Calculated properties

[PBEsol] ordered InP0.5As0.5 (R3m, #160), ε_[11-20] = +2%, uniaxial: energy relative to the unstrained cell = 2.505 meV/atom, uniaxial stress, positive in tension = 1.516 GPa
[PET-OMAD-S (machine-learned potential)] NbW3O8 (Cmmm), +3% uniaxial strain along [001] (remark: doubtful: the cells may differ in a second way, such as a distortion that only some of them made, so their differences needn't come from the stated change): energy relative to the unstrained cell = 30.94 meV/atom, uniaxial stress, positive in tension = 9.381 GPa
[MACE-MPA-0 (machine-learned potential)] Al2Zn3Ge3N8 (Pm, #6), uniaxial ε_[100] = -2.4%, ε⊥ = 0: energy relative to the unstrained cell = 5.567 meV/atom, uniaxial stress, positive in tension = -6.103 GPa
[EAM (force field)] L10 PdPt, ε_biax = -1.5% in the (001) plane, all other strains zero: energy relative to the unstrained cell = 12.44 meV/atom, mean in-plane stress, positive in tension = -9.378 GPa
[PBE] PbGeO3 (Cm), +2% uniaxial strain along [100] (remark: doubtful: it relaxed to a cell whose proportions differ from the given one's by over 8%): energy relative to the unstrained cell = 0.458 meV/atom, uniaxial stress, positive in tension = 0.442 GPa
[PBEsol] AlInScN3 (Cm, #8), (001) plane strained biaxially by -1.2%: energy relative to the unstrained cell = 3.117 meV/atom, mean in-plane stress, positive in tension = -3.092 GPa
[MACE-MPA-0 (machine-learned potential)] Ni6CoMn (P4/mmm, #123), ε_[001] = +1%, uniaxial: energy relative to the unstrained cell = 0.655 meV/atom, uniaxial stress, positive in tension = 1.908 GPa
[SevenNet-l3i5 (machine-learned potential)] ordered Sn0.2Si0.8C (R3m, #160), ε_biax = +1% in the (0001) plane, all other strains zero: energy relative to the unstrained cell = 3.754 meV/atom, mean in-plane stress, positive in tension = 5.105 GPa
[PBEsol] ordered Sn0.125Ge0.75Si0.125 (P3m1, #156), uniaxial ε_[0001] = +3%, ε⊥ = 0: energy relative to the unstrained cell = 9.053 meV/atom, uniaxial stress, positive in tension = 3.996 GPa
[PBE] ZrSiC2 (P3m1, #156), ε_[1-100] = +1%, uniaxial: energy relative to the unstrained cell = 0.911 meV/atom, uniaxial stress, positive in tension = 2.236 GPa
[PBEsol] ZnAgLuP2 (P3m1, #156), ε_[0001] = -1%, uniaxial: energy relative to the unstrained cell = 0.739 meV/atom, uniaxial stress, positive in tension = -1.263 GPa
[PBEsol] ZrHfSi2O8 (I-4m2, #119), ε_[100] = +2.4%, uniaxial: energy relative to the unstrained cell = 7.008 meV/atom, uniaxial stress, positive in tension = 8.422 GPa
[PET-OMat-S (machine-learned potential)] AuAg2CuIn12 (Pmm2), +1.6% biaxial strain in the (100) plane, other dimensions held: energy relative to the unstrained cell = 2.939 meV/atom, mean in-plane stress, positive in tension = 1.107 GPa
[SevenNet-0 (machine-learned potential)] zircon VGdO4, (001) plane strained biaxially by +1%: energy relative to the unstrained cell = 1.692 meV/atom, mean in-plane stress, positive in tension = 1.859 GPa
[PBEsol] NbTa2Si6 (C222, #21), (001) plane strained biaxially by -1%: energy relative to the unstrained cell = 4.230 meV/atom, mean in-plane stress, positive in tension = -4.595 GPa
[MACE-MPA-0 (machine-learned potential)] In2CTe (R3m, #160), (0001) plane strained biaxially by +1%: energy relative to the unstrained cell = 1.422 meV/atom, mean in-plane stress, positive in tension = 0.892 GPa